Calculated properties

Ag2 Bi2 O2 S1 Se1 (P4mm), Sb-on-Bi substitution (SbBi) (site 2 of 2), substituted fraction x = 1/8 | SevenNet-l3i5+D3(BJ) (machine-learned potential) | substitution energy E_sub: 0.1 eV
Cu3AsS4 (Pmn21), Bi substituting for As, 1 in 4 | r2SCAN+D3(BJ) | substitution energy E_sub: 0.5 eV
ordered Ga0.25Al0.75Sb (Cc), Mg-on-Al substitution (MgAl) (site 1 of 3), substituted fraction x = 1/12 | PBEsol | substitution energy E_sub: 0.3 eV
Ba1 Cu2 O2 (I41/amd), Sr-on-Ba substitution (SrBa), substituted fraction x = 1/6 | r2SCAN | substitution energy E_sub: -0.1 eV
D022 NbPd3 (I4/mmm), Pt substituting for Pd (site 1 of 2), 1 in 27 | r2SCAN | substitution energy E_sub: -0.4 eV
Ag4 Ge2 Hg1 S7 (Cc), Pt-on-Ag substitution (PtAg) (site 4 of 4), substituted fraction x = 1/8 | HSE06 (remark: doubtful: it includes the strain energy of another functional's geometry) | substitution energy E_sub: 1.4 eV
ZnSiO3 ilmenite, Ni-on-Zn substitution (NiZn), substituted fraction x = 1/8 | r2SCAN+rVV10 | substitution energy E_sub: 1.0 eV
Ag1 Sc1 Se4 Zr1 (Imma), Al-on-Sc substitution (AlSc), substituted fraction x = 1/4 | PBEsol | substitution energy E_sub: 2.5 eV
Co2 Ge2 Y1 (Cmme), Zn-on-Co substitution (ZnCo) (5-fold site), substituted fraction x = 1/12 | r2SCAN | substitution energy E_sub: 0.1 eV
ZrTi2N4 (Cmcm), C substituting for N (next to 2 Ti and 2 Zr), 1 in 24 | PET-OMAD-S (machine-learned potential) | substitution energy E_sub: 3.9 eV
Ni3Ti-type TiPd3, Bi-on-Ti substitution (BiTi) (site 2 of 2), substituted fraction x = 1/12 | HSE06 | substitution energy E_sub: 1.7 eV
Au1 In1 Lu1 (P31m), Ga-on-Au substitution (GaAu) (next to 3 In and 6 Lu), substituted fraction x = 1/9 | PBEsol (remark: doubtful) | substitution energy E_sub: 0.9 eV
Y4SiSeS2 (P2/m), Zr substituting for Y (next to 3 S, 1 Se and 2 Si), 1 in 16 | PET-OMAD-S (machine-learned potential) | substitution energy E_sub: 0.9 eV
CsCl-type FeSi, As-on-Si substitution (AsSi), substituted fraction x = 1/16 | r2SCAN+SOC | substitution energy E_sub: 2.5 eV
WAl12 (Im-3), V substituting for W, 1 in 4 | MACE-MPA-0 (machine-learned potential) | substitution energy E_sub: -0.2 eV
triclinic CaSi2O5, Sn-on-Si substitution (SnSi) (site 5 of 5), substituted fraction x = 1/8 | HSE06 | substitution energy E_sub: 5.5 eV